Calculated properties

Crystal  System  Method  Remark  Activation energy from the local Arrhenius slope for gaseous product desorption at 250 °C [eV]  log10 of the first-order rate constant for desorption of the gaseous product in s⁻¹ at 250 °C
amorphous SiO2 with 4.1 OH per nm²  reaction O-H* + Ru(dmpd)2 → O-Ru(dmpd)* + Hdmpd (Ru(dmpd)2 = bis(2,4-dimethylpentadienyl)ruthenium) at a full inhibitor layer of bis(dimethylamino)dimethylsilane (bound by SiMe2(NMe2)2 + H* → SiC4H12N* + C2H7N; 2.1 per nm²), 1.45 nm² cell, gas at 10 Pa  transition-state theory on optB88-vdW//r2SCAN+rVV10  not checked against measurements; one patch of a glass that a learned potential made; the separated products may be too high; the slab has a lower form; with estimated vibrations  0.97  10.4